[ωB97X-D3(BJ)] the gas-phase ligand exchange Ni(EtCp)2 + AlCl3 → Ni(EtCp)Cl + Al(EtCp)Cl2: Ni-Cl bond length in the first product (bond formed by the reaction) = 2.11 Å, first-product Mayer bond order for the newly created Ni–Cl bond = 0.99, Hirshfeld charge of Ni in the first product = 0.25 e, length of the newly formed Al–C bond in the second product = 2.18 Å, MBO of the newly formed Al–C bond in product 2 = 2.16, charge on the aluminum centre in the second product by Hirshfeld partitioning = 0.45 e
[ωB97X-D3(BJ)] gas-phase protolysis Ni(tmeda)ClF + HF → Ni(tmeda)F2 + HCl, tmeda: tetramethylethylenediamine: distance between the Ni and Cl atoms of the reacting bond in the first reactant = 2.21 Å, Mayer bond order in reactant 1 of the Ni–Cl bond involved in the reaction = 0.84, q_Hirshfeld(Ni) in the first reactant = 0.32 e, H–F bond length (reacting bond, second reactant) = 0.93 Å, Mayer bond order in reactant 2 of the H–F bond involved in the reaction = 0.97